Simulation summary

| Compound | Space group | System | Theory | Remark | Result |
|---|---|---|---|---|---|
| ordered Ge0.7Si0.3 | R3m | external pressure of 2 GPa | DFT-PBEsol | - | theoretical E_gap 0.36 eV |
| MgCd2Zn3O6 | R3 | - | DFT-PBE | - | a 5.903 Å; lattice parameter c 16.45 Å; mass density 5.433 g/cm³; average nearest-neighbor distance ⟨d_NN⟩ 2.025 Å |
| ordered Mg0.8Zn0.2O | Immm | same cell size and shape as Mg4CdO5 | DFT (LDA) | - | average nearest-neighbor distance ⟨d_NN⟩ 2.133 Å; ⟨d⟩ from the Zn site to its 6 NNs 2.157 Å |
| Fe4Co3Pt | P4/mmm | (100) plane strained biaxially by -1% | PET-OMat-S (machine-learned potential) | - | ΔE vs. the undeformed cell 0.522 meV per atom; mean in-plane stress σ_∥ (positive = tensile) -0.595 GPa |
| GeSc2Se2Te2 | Imm2 | -3.6% axial strain in the [001] direction | DFT-PBE | - | effective mass of electrons 0.45 m_e |
| ordered Cd0.5Zn0.5O | P3m1 | under biaxial strain of +2% in the (0001) plane, other dimensions fixed | DFT-PBE | without LO-TO splitting | highest phonon wavenumber at q = 0 (without LO–TO splitting) 481 cm⁻¹ |
| In2TeSe | - | sheet | DFT-PBEsol | doubtful | electron affinity χ 4.36 eV |
| O3-sodium chromite | - | - | DFT-PBE | - | highest spin moment of any atom 3.093 μ_B |